hexagonal CuCNS (space group P6$_3$mc, #186), Se incorporated on the N sublattice, 1 in every 8 substituted / MACE-MPA-0 (machine-learned potential) / substitution energy 1.96 eV
monoclinic ordered In$_{0.625}$Al$_{0.375}$As$_{0.25}$Sb$_{0.75}$ (space group Pm, #6), Te incorporated on the As sublattice (next to 3 Al and 1 In), 1 in every 4 substituted / SG4 (remark: doubtful) / substitution energy 0.34 eV
Ta2Nb3CN4 (space group P-6m2), Mo substituting for Nb (site 2 of 2), 1 in 12 / mBEEF / substitution energy 1.27 eV
2H-tungsten(IV) sulfide, Ba incorporated on the W sublattice, 1 in every 8 substituted / r2SCAN+rVV10 / substitution energy 6.60 eV
monoclinic Mg$_5$In (space group C2/m, #12), Al incorporated on the Mg sublattice (site 3 of 3), 1 in every 45 substituted / mBEEF (remark: doubtful: it includes the strain energy of another functional's geometry) / substitution energy 0.16 eV
monoclinic ordered Hf$_{0.25}$Zr$_{0.75}$Se$_{1.5}$Te$_{0.5}$ (space group Cm, #8), Br incorporated on the Se sublattice (site 4 of 6), 1 in every 24 substituted / DFT (LDA) (remark: doubtful: it includes the strain energy of another functional's geometry) / substitution energy -0.52 eV
tetragonal AISe, As incorporated on the In sublattice, 1 in every 8 substituted / DFT-HSE06 (remark: doubtful: it includes the strain energy of another functional's geometry) / substitution energy 2.45 eV
KPO2F2 (space group Pnma), Si substituting for P, 1 in 4 / DFT-PBEsol / substitution energy 1.13 eV
orthorhombic Mg$_2$RuH$_4$ (space group Cmcm, #63), Sr incorporated on the Mg sublattice, 1 in every 16 substituted / DFT-PBEsol / substitution energy 0.25 eV
AgGaTe2 (space group I-42d), Ge substituting for Ga, 1 in 8 / DFT-PBEsol / substitution energy 1.21 eV
trigonal ordered Mg$_{0.25}$Zn$_{0.75}$Se$_{0.5}$Te$_{0.5}$ (space group P3m1, #156), Al incorporated on the Zn sublattice (next to 1 Se and 3 Te), 1 in every 12 substituted / DFT-r2SCAN / substitution energy 1.17 eV
tetragonal Cd$_4$AsSe$_2$I (space group I$\bar{4}$2m, #121), Cl incorporated on the Se sublattice, 1 in every 8 substituted / DFT-r2SCAN / substitution energy 0.46 eV